Simulation summary

With r2SCAN+D4, we obtain for Pt5Te6 (R-3m) a magnetic moment per atom of 0.00 μB per atom.